Computed values

1. rocksalt CdSe, (001) surface, thickness t = 14.3 Å: PBE (remark: doubtful) density of states within about 0.2 eV of the Fermi level 0.159 states/eV per atom
2. CoB [Pnma]: LDA (remark: doubtful) density of states within about 0.2 eV of the Fermi level 0.178 states/eV per atom
3. AuCd [R-3m], (11-20) surface, 7.5 Å film: PBEsol density of states within about 0.2 eV of the Fermi level 0.428 states/eV per atom
4. AuAg₃, (111) surface slab, ~9 Å thick: PBE (remark: doubtful) density of states within about 0.2 eV of the Fermi level 0.199 states/eV per atom